Computed values

Task: estimate the rev-vdW-DF2 result for the reaction NH3* → NH2* + H* on Ru(0001) precovered with 1.3 dmpd per nm² (1.59 nm² cell, dmpd: 2,4-dimethylpentadienyl) (remark: not checked against measurements).
Answer: reaction energy (each species adsorbed separately) -0.32 eV

Q: What does HSE06 ΔSCF give for a Si atom (bonded to 4 O at 1.53 to 1.69 Å; 1.5 Å from the defect's centre; 4.0 Å into the amorphous SiO2 from the interface) at an O dangling bond (backed by one Si) (charge -1; 5.5 Å into the amorphous SiO2 from the interface) in a stack of SiO2 on Si0.75Ge0.25(001) strained to Si (remark: atoms' shifts narrowly missed their lab check; one small model of the interface; the alloy is an ordered stand-in; the frozen core made Si's shifts 12% too large in test molecules; includes this model's interface dipole)?
A: The core-level Si 2p binding-energy shift (relative to the mean line inside the Si0.75Ge0.25 without the defect) is 1.04 eV.

Task: estimate the harmonic transition-state theory on optB88-vdW//rev-vdW-DF2 result for Si2Cl6* → SiCl2SiCl3* + Cl* on the Si-terminated (10-11) surface of hexagonal MoSi2 (remark: the same calculation in rev-vdW-DF2 missed its lab check on barriers).
Answer: log10 of the forward rate constant in s⁻¹ (200 °C) 4.7, log10 of the forward rate constant in s⁻¹ (300 °C) 6.0, log10 of the forward rate constant in s⁻¹ (400 °C) 6.9, log10 of the backward rate constant in s⁻¹ (300 °C, per site at unit coverages) -0.7 and log10 of the reaction probability per collision from the gas (300 °C) -5.0

Q: What does ωB97X-D3(BJ) give for gaseous SnI (name: tin monoiodide)?
A: The Hirshfeld charge on the Sn atom is 0.19 e, the Hirshfeld charge on the I atom is -0.19 e, the Hirshfeld spin population on the Sn atom is 0.90 and the Hirshfeld spin population on the I atom is 0.10.

Task: estimate the r²SCAN-D4//ωB97X-D3(BJ) result for the gas-phase dissociation Rh(EtCp)(C2H4)2 → Rh(C2H4)2 + EtCp (remark: not checked against measurements).
Answer: bond dissociation energy at 0 K 3.43 eV

Task: estimate the harmonic transition-state theory on r²SCAN+rVV10//rev-vdW-DF2 result for dissociation of adsorbed BBB into adsorbed B2 and an adsorbed B atom on Si-terminated IrSi(011) (axes b < a < c) (remark: the same calculation in rev-vdW-DF2 missed its lab check on barriers; the saddle has no imaginary mode on a rigid slab).
Answer: log10 of the forward rate constant in s⁻¹ (200 °C) 6.2, log10 of the forward rate constant in s⁻¹ (300 °C) 7.4, log10 of the forward rate constant in s⁻¹ (400 °C) 8.2 and log10 of the backward rate constant in s⁻¹ (300 °C, per site at unit coverages) 10.9

Task: estimate the r²SCAN+rVV10+SOC result for W-site Nb in free-standing 2H-WSe2 single layer (remark: depends on the cell's size; a carrier spreads over the cell; such values missed their lab check).
Answer: transition level above valence band (0/-1) 0.40 eV, transition level below conduction band (0/-1) 1.01 eV and transition level relative to the vacuum level (0/-1) -4.69 eV

Task: estimate the rev-vdW-DF2 with HSE06 band edges result for the point defect As_Ti in macedonite (PbTiO3) (chemical potentials referenced to the elemental phases) (remark: not checked against measurements).
Answer: formation energy with Fermi level in mid gap 6.58 eV and most stable charge with Fermi level in mid gap 1 e

Task: estimate the HSE06 hybrid DFT result for the point defect V_O in hafnium zirconium oxide (HfZrO4) [Pc] (polar orthorhombic phase, Hf and Zr in alternate (001) planes, charge +1, spin 1/2, on the O site with 1 Hf and 2 Zr at a mean 2.11 Å, about C1 symmetry, nucleus: Hf with 6 O at 2.03 to 2.18 Å, 3.92 Å from the atom with the most spin) (remark: the isotropic part lacks core polarization).
Answer: isotropic ¹⁷⁷Hf hyperfine coupling a 86.0 MHz and axial ¹⁷⁷Hf hyperfine coupling b (A∥ = a + 2b) 7.48 MHz

Q: What does r²SCAN + Boltzmann transport with electron-phonon scattering give for the Y-Cd compound YCd3 [Fm-3m] (remark: this method missed its lab check)?
A: The phonon-limited resistivity at 295 K is 14.5 μΩ cm and the electron mean free path at 295 K, as ρλ over the phonon-limited resistivity is 10.7 nm.

Q: What does r²SCAN+rVV10 give for one H2O molecule in amorphous SiO2 of low density (at one cell's lowest site, centred 2.69 Å from the nearest atom of the undisturbed glass, closest contact H to O 2.11 Å, at rest) (remark: the glass is a bond-switching model)?
A: The harmonic wavenumber of the guest with the glass held still (highest mode) is 3830 cm-1, the harmonic wavenumber of the guest with the glass held still (2nd highest mode) is 3740 cm-1, the harmonic wavenumber of the guest with the glass held still (3rd highest mode) is 1600 cm-1, the harmonic wavenumber of the guest with the glass held still (4th highest mode) is 450 cm-1, the harmonic wavenumber of the guest with the glass held still (5th highest mode) is 410 cm-1 and the harmonic wavenumber of the guest with the glass held still (6th highest mode) is 200 cm-1.

Task: estimate the HSE06 hybrid DFT result for interstitial Cr in zinc-blende CdS [F-43m] (remark: a lower state may be missing; a charge may not be stable; a further charge may be stable; this method missed its lab check).
Answer: highest stable charge 3 e